Calculated properties

tetragonal PtSe (P4₂/mmc, no. 131) / RPA@r2SCAN / ΔEf -0.32 eV per atom
monoclinic YHTeSe (Pm, no. 6) / rMGGAC / computed band gap 1.59 eV